Q: What does HSE06 hybrid DFT give for Ba₃In₂O₅F₂ (space group I4/mmm, No. 139)?
A: The εs is 28.2.

Task: estimate the r2SCAN meta-GGA result for CaBr₂O₄ (space group C2/m, No. 12).
Answer: εs 9.0

Q: What does r2SCAN+rVV10 give for Li2CuAlAs2 (space group Ibam)?
A: The εs is 22.7.

Q: What does r2SCAN+rVV10 give for KBF₄ (space group I4₁/amd, No. 141)?
A: The εs is 3.5.

Task: estimate the r2SCAN+rVV10 result for Bi2UO6 (space group P-3m1).
Answer: εs 42.2

Q: What does HSE06 hybrid DFT give for YAuO₂ (space group R3̄m, No. 166)?
A: The εs is 10.6.

Q: What does r2SCAN meta-GGA give for Th(CN₂)₂ (space group I4/mmm, No. 139)?
A: The εs is 14.7.

Q: What does r2SCAN meta-GGA give for KTaW2O9 (space group Cm)?
A: The εs is 38.4.

Task: estimate the r2SCAN+rVV10 result for CdSbS₃ (space group P1̄, No. 2).
Answer: εs 33.1

Task: estimate the r2SCAN+rVV10 result for NaLi₃I₄ (space group Pmn2₁, No. 31).
Answer: εs 4.6

Q: What does r2SCAN meta-GGA give for Li₃SbS₄ (space group Pmn2₁, No. 31)?
A: The εs is 6.4.

Task: estimate the HSE06 hybrid DFT result for CsBiTa₂O₇ (space group Pmc2₁, No. 26).
Answer: εs 19.4

As measured, BP (F-43m) has a static permittivity of 11 (zincblende, 300 K).
Task: estimate the r2SCAN meta-GGA result for zinc-blende BP (space group F-43m).
Answer: εs 8.8

Q: What does r2SCAN meta-GGA give for SbBO₃ (space group Cc, No. 9)?
A: The εs is 6.2.

Task: estimate the r2SCAN+rVV10 result for CsBiTi₂O₆ (space group P4/mmm, No. 123).
Answer: εs 18.2

Q: What does r2SCAN meta-GGA give for KLiCa₂(PO₄)₂ (space group P3̄, No. 147)?
A: The εs is 9.5.